r²SCAN+rVV10 gives the etch step *TiF + HF(g) → *TiF-F + H (on 1 O) (HF splitting its H-F bond; once the site has reacted with 1 HF) on bare (110) surface of rutile TiO₂ (1.15 nm² cell) (remark: sensitive to the slab's thickness) a Ti-F distance at the transition state (a bond that the reaction forms) of 2.67 Å, a F-H distance at the transition state (a bond that the reaction breaks) of 0.97 Å and a lower bound on the transition state's imaginary frequency of 120 cm-1.